When gaseous Ni(CO)4 (name: tetracarbonylnickel) is calculated with PBE0-D3(BJ)//ωB97X-D3(BJ) (remark: the double hybrid and the other functionals disagree), the adiabatic ionization energy is 8.07 eV.

When gaseous GeI2 (name: diiodogermylene) is calculated with PBE0-D3(BJ)//ωB97X-D3(BJ) (remark: not checked against measurements), the adiabatic ionization energy is 8.86 eV and the adiabatic electron affinity is 1.90 eV.